DFT results

An Al atom (bonded to 3 H and N, and to O of the surface) of intact adsorbed AlH3(NEtMe2) on hydroxylated α-Al2O3(0001), with 15.3 bridging OH per nm² (coverage 0.73 per nm²) was studied in r2SCAN+rVV10, where its shortest bond length Al-H equals 1.62 Å, its longest bond length Al-H equals 1.64 Å, its bond length Al-N equals 2.23 Å, its bond length Al-O (to the surface) equals 1.99 Å and its height above the adsorbate-free surface's top heavy atom equals 2.1 Å.